Computed values

compound, case, theory, remark, result
hydroxyl-covered monoclinic ZrO2(-111) with a bridging OH density of 4.5 × 10¹⁴ cm⁻², "N atom (in C6H18HfN3; bonded to 2 C and Hf, and to Zr of the surface; one of 2 alike) of the adsorbed product of the step O-H* + Hf(NMe2)4 → O-Hf(NMe2)3* + HNMe2, coverage 0.75 per nm²", r²SCAN+rVV10, the product may have lower forms, shortest bond length N-C 1.46 Å; longest bond length N-C 1.47 Å; bond length N-Hf 2.16 Å; bond length N-Zr (to the surface) 2.43 Å; height above the adsorbate-free surface's top heavy atom 0.9 Å
(101)-oriented α-cristobalite SiO2 with a single-silanol surface concentration of 4.9 × 10¹⁴ cm⁻², "N atom (in C6H17HfN2Se; bonded to 2 C and Hf; one of 2 alike) of the adsorbed product of the step O-Hf(NEtMe)3* + H2Se → O-Hf(NEtMe)2(SeH)* + HNEtMe (earlier: Hf(NEtMe)4 binds at O-H and loses NEtMe as HNEtMe), coverage 0.61 per nm²", r²SCAN+rVV10, the product may have lower forms, shortest bond length N-C 1.45 Å; longest bond length N-C 1.46 Å; bond length N-Hf 2.01 Å; height above the adsorbate-free surface's top heavy atom 2.6 Å